Calculated properties

According to WC, AgCu4Ir3 (Pmm2) has a calculated energy gap of 0.00 eV.

According to HSE06, ordered Cs2Cd0.5Zn0.5Ge (C2/m) ((001) in-plane biaxial strain of +3%, no out-of-plane cell relaxation) has a calculated energy gap of 0.73 eV.

At the r2SCAN level, In2Al5As6Sb (R3m) (+0.75% uniaxial strain along [1-100]) (remark: doubtful: the gap is so narrow that the bands may be crossed or inverted) shows a calculated energy gap of 0.10 eV.

At the PBEsol level, Cu4Zn2SiGeO4Te4 (Amm2) shows a calculated energy gap of 0.00 eV.

According to HSE06, Hf2PtSi4Ta (Pmm2) has a calculated energy gap of 0.00 eV.

As measured, NbO2 (I41/a) has a band gap of 0.88 eV. According to DD-r2SCANH, alpha-NbO2 (I41/a) has a calculated energy gap of 1.42 eV.

According to optB86b-vdW, AsFeNi (P-62m) (magnetic ordering: UUD) has a calculated energy gap of 0.00 eV.

According to HISS, Al4CoNi2Pt (I4mm) has a calculated energy gap of 0.00 eV.

When unstrained FeSi2 (orthorhombic β, Cmce) is measured, the band gap is 0.85 eV (298 K, direct). According to GLLB-SC, orthorhombic iron disilicide (biaxially strained by -2% in the (010) plane) has a calculated energy gap of 1.30 eV.

At the MS2 level, ordered Sn0.5Ge0.5 (P63/mmc) shows a calculated energy gap of 0.00 eV.

According to HSE06, Cd3PbS2Se2 (P1) (ordered Cm structure with 64% unlike-atom pairs) has a calculated energy gap of 2.24 eV.

According to r2SCAN, Cr2LaSi2 (I4/mmm) has a calculated energy gap of 0.00 eV.

Experiment gives unstrained ZnSnSb2 (chalcopyrite, I-42d) a band gap of 0.4 eV (298 K). At the HSEsol+SOC level, ZnSnSb2 (I-42d) (-2% biaxial strain in the (110) plane) shows a calculated energy gap of 0.30 eV.

At the r2SCAN level, Mn4Ti5W (P4/mmm) (under an applied pressure of 4 GPa) shows a calculated energy gap of 0.00 eV.

At the HSE06 level, In3Al2Sb2As3 (Imm2) shows a calculated energy gap of 0.63 eV.

According to LDA, ordered Ga0.625Al0.375P0.125Sb0.875 (Pmm2) has a calculated energy gap of 0.32 eV.

At the AK13 level, AsISe (C2/m) shows a calculated energy gap of 1.40 eV.

At the HSE06 level, Au2CoNi3Sn8 (Pm) shows a calculated energy gap of 0.00 eV.

According to MS2, CHfN3Ti3 (P4/mmm) has a calculated energy gap of 0.00 eV.

At the HSE06 level, Cl6IrLiTl (P312) shows a calculated energy gap of 0.00 eV.

According to DD-PBE0, C10H10Cl4N2Pt (C2/m) has a calculated energy gap of 3.00 eV.

At the HSE06 level, UAuSb2 (P4/nmm) (+3% biaxial strain in the (001) plane, other dimensions held) shows a calculated energy gap of 0.00 eV.

According to LDA, TiFeGa (I4mm) (on the lattice of VFeGa) has a calculated energy gap of 0.00 eV.

At the WC level, Pd3Zn8 (C2/m) shows a calculated energy gap of 0.00 eV.

At the PBEsol level, HfPbS3 (R3c) shows a calculated energy gap of 1.08 eV.

According to HISS, lanthanum zirconium oxide pyrochlore (biaxially strained by -1% in the (001) plane) has a calculated energy gap of 6.44 eV.

According to HSE06, AlFe14Sn (Cmmm) (biaxially strained by -1% in the (010) plane) has a calculated energy gap of 0.00 eV.

At the HSE06 level, Cu2Sb2Th (P-3m1) (biaxially strained by +0.75% in the (0001) plane) shows a calculated energy gap of 0.00 eV.

According to AM05, ordered YAs0.5Sb0.5 (P3m1) has a calculated energy gap of 0.00 eV.

At the BEEF-vdW level, Co3GaSc2 (R-3m) shows a calculated energy gap of 0.00 eV.

According to PBEsol, AlGaHf6P (P-6) has a calculated energy gap of 0.00 eV.

At the optPBE-vdW level, NiSe6V2 (C2/m) shows a calculated energy gap of 0.00 eV.